Relaxed structures from a DFT study of Li on Al's site next to S on N's site in AlN (P63mc)

They can include metastable forms and reference structures, such as a clean host or a free molecule. Learned potentials proposed many of the starting structures, and made any amorphous part.

A periodic cell (Al149LiN149S, charge +1, net moment 2 μB), relaxed in HSE06:
300
Lattice="15.5237 0 0 -7.7618 13.4439 0 0 0 14.9044" pbc="T T T"
Al -0.001 1.794 0
Al 3.103 1.792 -0.001
Al 12.419 1.792 -0.001
Al -1.551 4.48 0.001
Al 1.55 4.48 0.001
Al 7.761 4.481 0.001
Al -3.098 7.174 0.003
Al -0.001 7.172 0.003
Al 3.097 7.173 0.003
Al 6.21 7.169 0.01
Al 9.312 7.169 0.01
Al -4.65 9.865 0.005
Al -1.55 9.862 0.003
Al 1.549 9.862 0.003
Al 4.649 9.865 0.005
Al 7.761 9.869 0.006
Al -3.103 12.55 0.001
Al -0.001 12.548 -0.001
Al 3.102 12.55 0.001
Al -6.21 12.553 0.004
Al 6.208 12.553 0.004
N -0.001 1.793 1.897
N 3.103 1.791 1.895
N 6.209 1.784 1.885
N 9.314 1.784 1.885
N 12.419 1.791 1.895
N -1.552 4.48 1.897
N 1.551 4.48 1.897
N 4.65 4.477 1.887
N 7.761 4.479 1.9
N 10.872 4.477 1.887
N -3.1 7.172 1.897
N -0.001 7.171 1.898
N 3.099 7.172 1.897
N 6.213 7.166 1.918
N 9.309 7.166 1.918
N -4.653 9.861 1.899
N -1.552 9.859 1.899
N 1.551 9.859 1.899
N 4.652 9.861 1.899
N 7.761 9.865 1.898
N -6.21 12.548 1.899
N -3.105 12.546 1.895
N -0.001 12.546 1.895
N 3.103 12.546 1.895
N 6.209 12.548 1.899
Al 1.551 0.898 2.483
Al 4.656 0.894 2.48
Al 7.761 0.894 2.48
Al 10.867 0.894 2.48
Al 13.971 0.898 2.483
Al -0.001 3.584 2.483
Al 3.1 3.581 2.483
Al 6.199 3.573 2.466
Al 9.324 3.573 2.466
Al 12.422 3.581 2.483
Al -1.549 6.271 2.482
Al 1.548 6.271 2.482
Al 4.642 6.264 2.466
Al 7.761 6.259 2.495
Al 10.88 6.264 2.466
Al -3.101 8.964 2.484
Al -0.001 8.963 2.484
Al 3.1 8.964 2.484
Al 6.207 8.975 2.468
Al 9.316 8.975 2.468
Al -4.656 11.656 2.482
Al -1.552 11.652 2.483
Al 1.551 11.652 2.483
Al 4.655 11.656 2.482
Al 7.761 11.659 2.486
N 6.184 3.564 4.346
N 9.338 3.564 4.346
N 1.55 0.896 4.38
N 4.651 0.89 4.374
N 7.761 0.894 4.377
N 10.872 0.89 4.374
N 13.972 0.896 4.38
N -0.001 3.584 4.381
N 3.1 3.582 4.38
N 12.423 3.582 4.38
N -1.55 6.271 4.379
N 1.549 6.271 4.38
N 4.641 6.264 4.364
N 7.761 6.257 4.438
N 10.881 6.264 4.364
N -3.106 8.961 4.383
N -0.001 8.962 4.381
N 3.104 8.961 4.383
N 6.209 8.976 4.367
N 9.314 8.976 4.367
N -1.553 11.649 4.38
N 1.552 11.649 4.38
N -4.659 11.653 4.379
N 4.658 11.653 4.379
N 7.761 11.653 4.386
Al 7.761 4.39 4.946
Al 6.182 7.18 4.868
Al 9.34 7.18 4.868
Al -0.001 1.792 4.965
Al 3.103 1.789 4.964
Al 6.203 1.781 4.966
Al 9.32 1.781 4.966
Al 12.419 1.789 4.964
Al -1.551 4.478 4.966
Al 1.55 4.478 4.966
Al 4.655 4.469 4.961
Al 10.867 4.469 4.961
Al -3.095 7.169 4.961
Al -0.001 7.17 4.962
Al 3.094 7.169 4.961
Al -4.651 9.867 4.961
Al -1.551 9.86 4.966
Al 1.55 9.86 4.966
Al 4.649 9.867 4.961
Al 7.761 9.866 4.964
Al -3.104 12.547 4.963
Al -0.001 12.546 4.965
Al 3.103 12.547 4.963
Al -6.209 12.551 4.965
Al 6.207 12.551 4.965
N 7.761 4.299 6.771
Li 7.761 6.166 6.774
N 5.995 7.3 6.784
N 9.527 7.301 6.784
N -0.001 1.792 6.863
N 3.1 1.787 6.863
N 6.189 1.757 6.861
N 9.333 1.757 6.861
N 12.423 1.787 6.863
N -1.553 4.479 6.866
N 1.551 4.479 6.866
N 4.656 4.473 6.866
N 10.867 4.474 6.865
N -3.088 7.172 6.862
N -0.001 7.172 6.86
N 3.087 7.172 6.862
N -4.645 9.877 6.862
N -1.552 9.858 6.865
N 1.55 9.858 6.865
N 4.643 9.877 6.862
N 7.761 9.865 6.874
N -6.21 12.55 6.866
N -3.105 12.542 6.86
N -0.001 12.54 6.862
N 3.104 12.542 6.86
N 6.209 12.55 6.866
Al 4.649 0.885 7.448
Al 7.761 0.892 7.439
Al 10.874 0.885 7.448
Al -0.001 3.581 7.45
Al 3.101 3.574 7.449
Al 6.227 3.561 7.424
Al 9.295 3.561 7.424
Al 12.421 3.574 7.449
Al -1.538 6.268 7.449
Al 1.536 6.268 7.449
Al -0.001 8.964 7.449
Al -1.552 11.652 7.447
Al 1.551 11.652 7.447
Al 1.549 0.9 7.45
Al 13.973 0.9 7.45
Al 4.592 6.236 7.475
Al 10.93 6.236 7.475
Al -3.098 8.966 7.451
Al 3.097 8.966 7.451
Al 6.196 9.041 7.482
Al 9.327 9.041 7.482
Al -4.651 11.67 7.451
Al 4.65 11.67 7.451
Al 7.761 11.673 7.455
S 7.761 6.332 9.038
N 1.548 0.9 9.348
N 4.643 0.887 9.347
N 7.761 0.892 9.346
N 10.879 0.887 9.347
N 13.974 0.9 9.348
N 6.182 3.546 9.344
N 9.341 3.546 9.344
N -0.001 3.584 9.348
N 3.1 3.585 9.349
N 12.422 3.585 9.349
N -1.537 6.271 9.346
N 1.536 6.271 9.346
N -0.001 8.962 9.349
N -4.652 11.673 9.348
N -1.554 11.652 9.348
N 1.553 11.652 9.348
N 4.651 11.673 9.348
N 4.603 6.276 9.363
N 10.92 6.276 9.363
N -3.101 8.967 9.354
N 3.1 8.967 9.354
N 6.179 9.028 9.367
N 9.343 9.028 9.367
N 7.761 11.661 9.353
Al -0.001 1.795 9.936
Al 3.1 1.791 9.935
Al 6.192 1.758 9.93
Al 9.331 1.758 9.93
Al 12.423 1.791 9.935
Al -1.548 4.478 9.935
Al 1.547 4.478 9.935
Al 4.649 4.47 9.944
Al 10.873 4.47 9.943
Al -3.055 7.177 9.948
Al -0.001 7.173 9.939
Al 3.054 7.177 9.948
Al -1.545 9.866 9.937
Al 1.544 9.866 9.937
Al -0.001 12.545 9.932
Al -6.209 12.559 9.939
Al -3.101 12.552 9.939
Al 3.099 12.552 9.939
Al 6.207 12.559 9.939
Al 7.761 4.276 9.96
Al 6.009 7.298 10.005
Al 9.514 7.298 10.005
Al -4.623 9.908 9.952
Al 4.621 9.908 9.952
Al 7.761 9.885 9.963
N -0.001 1.794 11.834
N 3.104 1.794 11.832
N 6.208 1.791 11.83
N 9.314 1.791 11.83
N 12.419 1.794 11.832
N -1.552 4.484 11.832
N 1.551 4.484 11.832
N 4.656 4.485 11.839
N 7.761 4.479 11.824
N 10.866 4.485 11.839
N -3.099 7.174 11.841
N -0.001 7.173 11.835
N 3.098 7.174 11.841
N -4.652 9.866 11.845
N -1.551 9.861 11.834
N 1.55 9.861 11.834
N 4.651 9.866 11.845
N -3.103 12.549 11.835
N -0.001 12.547 11.83
N 3.102 12.549 11.835
N -6.209 12.55 11.836
N 6.208 12.55 11.836
N 6.192 7.185 11.852
N 9.33 7.185 11.852
N 7.761 9.863 11.852
Al 1.551 0.9 12.422
Al 4.654 0.897 12.421
Al 7.761 0.893 12.416
Al 10.868 0.897 12.421
Al 13.971 0.9 12.422
Al -0.001 3.585 12.421
Al 3.098 3.583 12.42
Al 6.199 3.578 12.427
Al 9.323 3.578 12.427
Al 12.424 3.583 12.42
Al -1.546 6.272 12.427
Al 1.545 6.272 12.427
Al 4.638 6.269 12.442
Al 7.761 6.278 12.41
Al 10.884 6.269 12.442
Al -3.097 8.968 12.429
Al -0.001 8.965 12.424
Al 3.096 8.968 12.429
Al 6.203 8.985 12.45
Al 9.319 8.985 12.45
Al -4.655 11.663 12.429
Al -1.551 11.654 12.422
Al 1.55 11.654 12.422
Al 4.654 11.663 12.429
Al 7.761 11.665 12.428
N 1.551 0.898 14.318
N 4.655 0.897 14.315
N 7.761 0.895 14.31
N 10.868 0.897 14.315
N 13.971 0.898 14.318
N -0.001 3.586 14.317
N 3.102 3.585 14.314
N 6.21 3.586 14.318
N 9.312 3.586 14.318
N 12.421 3.585 14.314
N -1.552 6.273 14.32
N 1.55 6.273 14.32
N 4.656 6.276 14.33
N 7.761 6.276 14.309
N 10.867 6.276 14.33
N -3.103 8.964 14.322
N -0.001 8.963 14.319
N 3.102 8.964 14.322
N 6.208 8.965 14.337
N 9.315 8.965 14.337
N -4.658 11.654 14.322
N -1.553 11.652 14.317
N 1.551 11.652 14.317
N 4.657 11.654 14.322
N 7.761 11.656 14.321
Al 6.21 1.787 14.899
Al 9.313 1.787 14.899
Al 4.651 4.476 14.901
Al 10.871 4.476 14.901

A periodic cell (Al149LiN149S, net moment 1 μB), relaxed in HSE06:
300
Lattice="15.5237 0 0 -7.7618 13.4439 0 0 0 14.9044" pbc="T T T"
Al -0.001 1.793 -0.001
Al 3.1 1.79 0.003
Al 6.205 1.781 0.011
Al 9.313 1.782 0.008
Al 12.42 1.791 0.001
Al 1.547 4.479 0.003
Al 4.644 4.475 0.016
Al 7.756 4.47 0.011
Al 10.871 4.473 0
Al -0.003 7.17 0
Al 3.092 7.173 0.011
Al 6.197 7.172 0.011
Al 1.548 9.859 0.003
Al 4.647 9.864 0.008
Al 7.756 9.868 0
Al -3.107 12.546 0
Al -0.002 12.544 0.003
Al 3.102 12.547 0.004
Al 6.208 12.55 0.001
N 0 1.793 1.897
N 3.103 1.792 1.9
N 6.208 1.787 1.903
N 9.313 1.787 1.9
N 12.418 1.792 1.897
N -1.552 4.481 1.893
N 1.551 4.481 1.9
N 4.651 4.478 1.906
N 7.76 4.481 1.908
N 10.87 4.479 1.891
N -3.102 7.172 1.884
N -0.001 7.171 1.896
N 3.099 7.173 1.903
N 6.207 7.17 1.908
N 9.312 7.17 1.888
N -4.655 9.862 1.884
N -1.552 9.86 1.892
N 1.55 9.86 1.898
N 4.651 9.862 1.9
N 7.761 9.864 1.891
N -6.211 12.549 1.893
N -3.105 12.548 1.896
N -0.001 12.546 1.898
N 3.103 12.547 1.899
N 6.208 12.549 1.897
Al 1.55 0.896 2.485
Al 4.653 0.893 2.487
Al 7.761 0.892 2.488
Al 10.868 0.895 2.486
Al 13.971 0.897 2.484
Al -0.002 3.585 2.485
Al 3.099 3.582 2.491
Al 6.203 3.579 2.483
Al 9.32 3.58 2.476
Al 12.422 3.584 2.484
Al -1.553 6.273 2.48
Al 1.547 6.273 2.487
Al 4.648 6.272 2.483
Al 7.764 6.276 2.488
Al 10.873 6.273 2.468
Al -3.104 8.964 2.476
Al -0.003 8.963 2.483
Al 3.1 8.965 2.488
Al 6.208 8.972 2.476
Al 9.316 8.97 2.468
Al -4.658 11.653 2.48
Al -1.554 11.65 2.483
Al 1.551 11.651 2.486
Al 4.656 11.654 2.486
Al 7.762 11.655 2.484
N 1.552 0.897 4.382
N 4.655 0.897 4.383
N 7.762 0.896 4.383
N 10.869 0.895 4.381
N 13.972 0.897 4.38
N 0 3.585 4.382
N 3.104 3.585 4.387
N 6.203 3.58 4.376
N 9.323 3.579 4.368
N 12.422 3.585 4.378
N -1.548 6.273 4.374
N 1.551 6.273 4.383
N 4.649 6.272 4.376
N 7.768 6.278 4.401
N 10.881 6.271 4.355
N -3.103 8.964 4.368
N 0 8.964 4.379
N 3.104 8.964 4.383
N 6.207 8.974 4.368
N 9.318 8.978 4.355
N -4.657 11.657 4.374
N -1.552 11.652 4.379
N 1.552 11.652 4.382
N 4.657 11.655 4.381
N 7.762 11.655 4.378
Al 7.766 4.457 4.932
Al 6.19 7.187 4.932
Al 9.353 7.193 4.932
Al 0 1.793 4.969
Al 3.103 1.791 4.971
Al 6.208 1.788 4.968
Al 9.318 1.789 4.966
Al 12.421 1.794 4.968
Al -1.553 4.483 4.969
Al 1.55 4.481 4.971
Al 4.656 4.481 4.97
Al 10.871 4.484 4.964
Al -3.098 7.173 4.963
Al -0.002 7.171 4.966
Al 3.099 7.172 4.968
Al -4.652 9.864 4.963
Al -1.554 9.859 4.966
Al 1.55 9.86 4.969
Al 4.655 9.865 4.966
Al 7.766 9.862 4.964
Al -6.209 12.547 4.969
Al -3.105 12.547 4.966
Al -0.001 12.546 4.969
Al 3.104 12.548 4.967
Al 6.211 12.549 4.968
N 7.767 4.463 6.83
N -3.088 7.178 6.848
N 6.195 7.185 6.83
N 9.36 7.197 6.811
N -4.642 9.87 6.848
N 0.001 1.794 6.865
N 3.106 1.795 6.868
N 6.211 1.793 6.866
N 9.315 1.788 6.863
N 12.42 1.792 6.863
N -1.552 4.482 6.866
N 1.555 4.482 6.868
N 4.663 4.486 6.873
N 10.864 4.477 6.855
N 0.005 7.173 6.86
N 3.105 7.173 6.866
N -1.547 9.863 6.862
N 1.552 9.861 6.865
N 4.653 9.863 6.863
N 7.756 9.86 6.855
N -6.209 12.549 6.866
N 0.001 12.548 6.865
N 3.103 12.547 6.862
N 6.209 12.55 6.863
N -3.1 12.552 6.86
Al 7.791 6.292 7.183
Al 4.656 0.895 7.449
Al 10.871 0.894 7.447
Al 6.214 3.583 7.448
Al 9.324 3.58 7.448
Al 1.55 6.275 7.449
Al 4.657 6.28 7.448
Al -3.104 8.964 7.449
Al -0.001 8.963 7.45
Al 6.209 8.975 7.448
Al -1.553 11.651 7.45
Al 1.552 11.652 7.45
Al 4.657 11.657 7.447
Al 1.552 0.896 7.453
Al 7.764 0.894 7.451
Al 13.972 0.897 7.452
Al -0.001 3.586 7.453
Al 3.105 3.586 7.455
Al 12.417 3.587 7.457
Al -1.549 6.278 7.453
Al 10.889 6.276 7.484
Al 3.103 8.967 7.451
Al 9.327 8.982 7.484
Al 7.762 11.65 7.457
Al -4.653 11.653 7.453
N 1.552 0.903 9.35
N 4.652 0.895 9.346
N 10.877 0.88 9.346
N 13.973 0.898 9.348
N 0.004 3.582 9.35
N 11.026 6.203 9.32
N -1.505 6.272 9.347
N 1.548 6.271 9.346
N -3.094 8.969 9.349
N 0.004 8.966 9.349
N 9.332 9.137 9.32
N -4.635 11.695 9.347
N -1.548 11.654 9.349
N 1.552 11.652 9.35
N 4.648 11.67 9.346
N 7.763 0.889 9.354
N 6.193 3.547 9.354
N 9.337 3.529 9.352
N 3.108 3.588 9.354
N 12.434 3.556 9.352
N 4.615 6.28 9.354
S 7.891 6.349 9.437
N 3.098 8.968 9.354
N 6.172 9.011 9.352
N 7.743 11.68 9.352
Al -0.001 1.793 9.933
Al 3.102 1.792 9.934
Al 6.194 1.757 9.939
Al 9.337 1.751 9.939
Al 12.425 1.784 9.935
Al -1.553 4.481 9.926
Al 1.55 4.48 9.934
Al 4.656 4.481 9.945
Al 10.886 4.49 9.923
Al -3.069 7.156 9.915
Al 0.01 7.174 9.936
Al 3.066 7.176 9.939
Li 9.719 7.404 9.929
Al -4.652 9.898 9.915
Al -1.551 9.86 9.932
Al 1.546 9.864 9.937
Al 4.632 9.9 9.939
Al 7.779 9.872 9.923
Al -6.21 12.548 9.926
Al 0 12.54 9.937
Al 3.101 12.546 9.937
Al -3.097 12.555 9.936
Al 6.204 12.558 9.935
Al 7.771 4.246 10.027
Al 6.01 7.297 10.027
N -0.002 1.792 11.834
N 3.104 1.792 11.835
N 6.204 1.781 11.839
N 9.314 1.78 11.84
N 12.417 1.783 11.836
N -1.553 4.48 11.831
N 1.551 4.482 11.835
N 4.655 4.481 11.846
N 10.865 4.459 11.838
N -3.09 7.172 11.832
N 0.005 7.174 11.836
N 3.092 7.172 11.839
N -4.649 9.872 11.832
N -1.549 9.861 11.833
N 1.549 9.861 11.836
N 4.646 9.866 11.84
N 7.741 9.869 11.838
N -6.211 12.549 11.831
N 0 12.545 11.836
N 3.1 12.545 11.836
N -3.1 12.551 11.836
N 6.2 12.552 11.836
N 7.749 4.429 11.888
N 6.157 7.186 11.888
N 9.305 7.165 12.08
Al 1.549 0.896 12.417
Al 4.65 0.89 12.426
Al 7.76 0.888 12.425
Al 10.869 0.889 12.426
Al 13.971 0.897 12.421
Al -0.003 3.584 12.417
Al 3.096 3.58 12.422
Al 9.329 3.563 12.449
Al 12.425 3.573 12.413
Al 7.697 6.237 12.43
Al 10.925 6.234 12.413
Al -1.543 6.273 12.414
Al 1.543 6.272 12.426
Al -3.103 8.964 12.409
Al -0.002 8.964 12.42
Al 3.096 8.966 12.425
Al 6.198 8.987 12.449
Al 9.308 9.034 12.413
Al -1.553 11.65 12.42
Al -4.654 11.661 12.414
Al 1.55 11.651 12.423
Al 4.652 11.658 12.426
Al 7.754 11.664 12.413
Al 6.183 3.557 12.456
Al 4.619 6.266 12.456
N 1.55 0.897 14.316
N 4.653 0.895 14.322
N 7.759 0.894 14.322
N 10.866 0.894 14.322
N 13.971 0.897 14.319
N -0.001 3.584 14.316
N 3.099 3.582 14.32
N 6.197 3.576 14.342
N 9.314 3.578 14.337
N 12.421 3.581 14.314
N -1.551 6.272 14.313
N 1.548 6.272 14.322
N 4.643 6.269 14.342
N 7.743 6.264 14.327
N 10.868 6.269 14.315
N -3.104 8.964 14.31
N -0.001 8.962 14.318
N 3.1 8.962 14.322
N 6.202 8.967 14.337
N 9.31 8.967 14.315
N -4.659 11.655 14.313
N -1.554 11.652 14.318
N 1.551 11.651 14.321
N 4.654 11.653 14.322
N 7.759 11.656 14.314
Al -1.552 4.48 14.901
Al -3.099 7.174 14.895
Al 9.308 7.167 14.892
Al -4.651 9.863 14.895
Al -1.553 9.859 14.901
Al -6.211 12.549 14.901

A periodic cell (Al149LiN149S, charge -1), relaxed in HSE06:
300
Lattice="15.5237 0 0 -7.7618 13.4439 0 0 0 14.9044" pbc="T T T"
Al 0 1.793 0
Al 3.102 1.791 0.002
Al 6.206 1.784 0.007
Al 9.314 1.787 0.004
Al 12.421 1.792 0
Al 1.549 4.48 0.002
Al 4.648 4.477 0.01
Al 7.757 4.479 0.005
Al 10.878 4.476 0.002
Al -0.001 7.17 0
Al 3.095 7.173 0.007
Al 6.205 7.168 0.005
Al 1.549 9.859 0.002
Al 4.652 9.863 0.004
Al 7.763 9.872 0.001
Al -3.106 12.548 0
Al -0.002 12.545 0.002
Al 3.103 12.548 0.004
Al 6.209 12.551 0
N 0 1.793 1.899
N 3.103 1.792 1.9
N 6.208 1.785 1.901
N 9.314 1.783 1.898
N 12.42 1.79 1.898
N -1.55 4.48 1.895
N 1.551 4.481 1.9
N 4.65 4.478 1.901
N 7.76 4.475 1.907
N 10.872 4.47 1.894
N -3.093 7.175 1.891
N 0.002 7.171 1.897
N 3.097 7.173 1.901
N 6.202 7.172 1.907
N 9.313 7.17 1.865
N -4.647 9.868 1.891
N -1.548 9.862 1.894
N 1.551 9.86 1.899
N 4.648 9.864 1.898
N 7.755 9.87 1.894
N -3.103 12.55 1.897
N 0 12.546 1.899
N 3.103 12.547 1.9
N -6.21 12.551 1.895
N 6.207 12.55 1.898
Al 10.87 6.275 2.445
Al 9.317 8.966 2.445
Al 1.551 0.895 2.486
Al 4.654 0.894 2.487
Al 7.762 0.893 2.486
Al 10.868 0.895 2.485
Al 13.971 0.897 2.486
Al -0.002 3.585 2.486
Al 3.1 3.583 2.49
Al 6.203 3.58 2.476
Al 9.322 3.579 2.47
Al 12.422 3.584 2.484
Al -1.552 6.274 2.481
Al 1.548 6.274 2.487
Al 4.649 6.272 2.476
Al 7.77 6.279 2.464
Al -3.102 8.965 2.476
Al -0.002 8.963 2.484
Al 3.101 8.965 2.486
Al 6.207 8.973 2.47
Al -4.657 11.653 2.481
Al -1.554 11.65 2.484
Al 1.551 11.651 2.486
Al 4.657 11.654 2.485
Al 7.762 11.655 2.484
N 10.882 6.27 4.339
N 9.318 8.979 4.339
N 1.551 0.897 4.384
N 4.654 0.895 4.383
N 7.761 0.895 4.383
N 10.869 0.895 4.381
N 13.972 0.897 4.383
N 0 3.585 4.384
N 3.102 3.584 4.387
N 6.198 3.576 4.369
N 9.324 3.574 4.36
N 12.423 3.583 4.378
N -1.547 6.271 4.375
N 1.55 6.273 4.383
N 4.643 6.269 4.369
N 7.765 6.276 4.385
N -3.101 8.965 4.368
N 0 8.963 4.38
N 3.103 8.964 4.383
N 6.204 8.977 4.36
N -4.657 11.658 4.375
N -1.552 11.652 4.38
N 1.551 11.652 4.383
N 4.656 11.655 4.381
N 7.762 11.657 4.378
Al 7.765 4.454 4.915
Al 6.188 7.188 4.915
Al 9.352 7.193 4.912
Al -0.001 1.793 4.972
Al 3.102 1.791 4.972
Al 6.207 1.788 4.968
Al 9.317 1.79 4.966
Al 12.42 1.795 4.971
Al -1.554 4.483 4.972
Al 1.549 4.481 4.972
Al 4.655 4.481 4.967
Al 10.869 4.487 4.957
Al -3.103 7.171 4.958
Al -0.004 7.171 4.969
Al 3.099 7.171 4.968
Al -4.656 9.861 4.958
Al -1.556 9.857 4.969
Al 1.549 9.859 4.97
Al 4.656 9.864 4.966
Al 7.767 9.859 4.957
Al -6.209 12.546 4.972
Al -3.107 12.545 4.969
Al -0.002 12.546 4.97
Al 3.105 12.548 4.968
Al 6.212 12.548 4.971
N 7.763 4.452 6.805
N 10.861 4.478 6.846
N -3.093 7.178 6.841
N 6.184 7.187 6.805
N 9.355 7.194 6.784
N -4.645 9.866 6.842
N 7.755 9.856 6.845
N 0 1.793 6.868
N 3.104 1.794 6.869
N 6.209 1.79 6.865
N 9.314 1.786 6.862
N 12.419 1.793 6.865
N -1.554 4.482 6.868
N 1.553 4.481 6.869
N 4.662 4.485 6.87
N 0.002 7.172 6.863
N 3.102 7.172 6.865
N -1.549 9.861 6.864
N 1.551 9.86 6.867
N 4.651 9.863 6.862
N -6.21 12.546 6.868
N -3.103 12.549 6.863
N 0 12.547 6.867
N 3.103 12.547 6.864
N 6.209 12.548 6.865
Al 7.782 6.286 7.152
Al 6.216 3.584 7.446
Al 9.321 3.584 7.444
Al 4.659 6.281 7.446
Al 6.212 8.97 7.444
Al 1.55 0.893 7.457
Al 4.655 0.892 7.452
Al 7.763 0.894 7.452
Al 10.87 0.896 7.45
Al 13.971 0.896 7.456
Al -0.005 3.586 7.456
Al 3.105 3.586 7.456
Al 12.41 3.592 7.461
Al -1.559 6.279 7.458
Al 1.547 6.275 7.452
Al 10.875 6.281 7.486
Al -3.11 8.96 7.451
Al -0.004 8.962 7.453
Al 3.103 8.966 7.452
Al 9.325 8.967 7.486
Al -4.656 11.643 7.458
Al -1.555 11.649 7.453
Al 7.763 11.641 7.461
Al 1.552 11.652 7.452
Al 4.658 11.655 7.45
N 4.651 0.892 9.349
N 10.876 0.88 9.348
N 9.335 3.531 9.347
N 11.012 6.208 9.309
N 1.546 6.272 9.349
N -3.095 8.969 9.349
N 6.173 9.009 9.347
N 9.33 9.123 9.309
N 4.648 11.669 9.348
N 1.551 0.9 9.352
N 7.763 0.888 9.355
N 13.972 0.897 9.351
N 6.193 3.544 9.351
N 0.002 3.583 9.352
N 3.107 3.587 9.355
N 12.428 3.559 9.355
N -1.513 6.275 9.35
N 4.612 6.281 9.351
S 7.874 6.339 9.366
N 0.003 8.966 9.352
N 3.097 8.968 9.355
N -4.637 11.686 9.35
N -1.548 11.653 9.352
N 1.552 11.652 9.351
N 7.743 11.674 9.355
Al -0.002 1.792 9.936
Al 3.102 1.79 9.936
Al 6.195 1.759 9.941
Al 9.335 1.758 9.94
Al 12.423 1.788 9.939
Al -1.559 4.485 9.93
Al 1.548 4.481 9.936
Al 4.659 4.483 9.943
Al 10.878 4.508 9.934
Al -3.093 7.155 9.926
Al 0.003 7.173 9.939
Al 3.068 7.175 9.941
Al -4.665 9.877 9.926
Al -1.558 9.857 9.936
Al 1.545 9.863 9.939
Al 4.638 9.895 9.94
Al 7.79 9.856 9.934
Al -6.21 12.541 9.93
Al -3.101 12.549 9.94
Al -0.001 12.54 9.939
Al 3.102 12.547 9.94
Al 6.207 12.554 9.939
Al 7.771 4.264 10.023
Al 6.026 7.288 10.023
Li 9.653 7.366 10.1
N -0.001 1.793 11.836
N 3.105 1.793 11.836
N 6.205 1.786 11.84
N 9.315 1.783 11.841
N 12.419 1.786 11.839
N -1.551 4.48 11.833
N 1.552 4.482 11.836
N 4.656 4.481 11.844
N 10.867 4.47 11.845
N -3.092 7.17 11.839
N 0.005 7.173 11.838
N 3.096 7.171 11.84
N -4.651 9.87 11.839
N -1.55 9.861 11.836
N 1.55 9.861 11.837
N 4.649 9.866 11.841
N 7.751 9.866 11.845
N 0 12.546 11.837
N 3.101 12.546 11.838
N -6.21 12.551 11.833
N -3.101 12.551 11.838
N 6.203 12.552 11.839
N 7.755 4.442 11.881
N 6.171 7.184 11.881
N 9.326 7.177 12.048
Al 1.55 0.894 12.418
Al 4.652 0.892 12.426
Al 7.762 0.893 12.424
Al 10.87 0.893 12.425
Al 13.971 0.897 12.422
Al -0.004 3.585 12.418
Al 3.1 3.583 12.421
Al 9.331 3.578 12.445
Al 12.418 3.585 12.415
Al -1.554 6.275 12.417
Al 1.546 6.273 12.426
Al 7.781 6.285 12.416
Al 10.861 6.278 12.428
Al -3.112 8.959 12.412
Al -0.004 8.963 12.421
Al 3.101 8.965 12.424
Al 6.211 8.982 12.445
Al 9.315 8.957 12.428
Al -4.657 11.65 12.417
Al -1.555 11.649 12.421
Al 1.551 11.651 12.424
Al 4.656 11.657 12.425
Al 7.761 11.652 12.415
Al 6.196 3.572 12.451
Al 4.639 6.269 12.451
N 1.552 0.899 14.318
N 4.654 0.897 14.322
N 7.76 0.894 14.322
N 10.867 0.893 14.322
N 13.972 0.897 14.321
N 0.001 3.584 14.318
N 3.1 3.583 14.32
N 6.198 3.575 14.34
N 9.316 3.578 14.337
N 12.427 3.576 14.317
N -1.542 6.271 14.317
N 1.551 6.272 14.322
N 4.642 6.27 14.34
N 7.731 6.256 14.336
N 10.897 6.255 14.346
N -3.102 8.965 14.316
N 0.001 8.963 14.32
N 3.101 8.963 14.322
N 6.204 8.969 14.337
N 9.313 9 14.346
N -4.655 11.663 14.317
N -1.552 11.653 14.32
N 1.552 11.652 14.321
N 4.655 11.654 14.322
N 7.758 11.663 14.317
Al 9.315 7.171 14.827
Al -1.552 4.481 14.901
Al -3.096 7.17 14.899
Al -4.654 9.867 14.899
Al -1.555 9.858 14.901
Al -6.21 12.549 14.901
